DFT results

- AuF2, sheet: DFT-r2SCAN (remark: doubtful) mean nearest-neighbour distance 2.086 angstrom, distance between the outermost atomic planes 1.537 angstrom, lattice parameter along the a axis 4.403 angstrom
- W3MoSe8 (Pmm2), pressure: 1.5 GPa: PBE+D3(BJ) (remark: doubtful) electron band mass 0.68 m0
- ScInN2 (C2/m), +1.6% strain along [001], no Poisson relaxation: DFT-PBE (remark: doubtful: the differences between the cells may be largely numerical noise or rounding) electron band mass 0.15 m0
- β-Mg3As2 (P-3m1), +1% biaxial strain in the (10-10) plane: GW (G₀W₀@PBE) calculated direct band gap 1.626 eV; vs expt.: unstrained Mg3As2 (cubic, Ia-3): band gap 2.6 eV
- ScInGaN3 (P3m1), biaxially strained by -1.6% in the (10-10) plane: DFT-PBE E_strain 6.589 meV/atom, mean in-plane stress (negative in compression) -5.903 GPa
- CuInAsCl, isolated sheet: DFT-PBE (remark: doubtful) near-Fermi-level density of states (DOS, window half-width ≈ 0.2 eV) 0.503 states/eV per atom
- LiTlCl3 (Fm-3m): DFT-PBE electron band mass 0.27 m0
- GeTeO4 (Cmmm), pressure: 15 GPa: PBE+SOC (remark: doubtful: the gap is so narrow that the bands may be inverted) orientationally averaged effective hole mass (harmonic average) 0.581 m0
- Ta2VSi6 (C222), biaxially strained by -1.5% in the (001) plane: DFT-PBE distance from silicon to the furthest atom in its first coordination sphere 2.807 angstrom, strain along the (001) plane normal 0.567 %
- ilmenite-type MnNiO3: DFT-r2SCAN electron band mass 2.79 m0
- In4Sb3P (P-43m), +1.5% [110] uniaxial strain: MACE-MPA-0+D3(BJ) (machine-learned potential) mean atomic volume 32.5 Å³ per atom
- Ti2TaMoAl12 (P4/mmm), shear strain of +1.5% between the [110] and [001] directions: DFT-r2SCAN mean nearest-neighbour distance 2.689 angstrom, minimum first-shell coordination distance d_min of Ta 2.692 angstrom, distance from tantalum to the furthest atom in its first coordination sphere 2.884 angstrom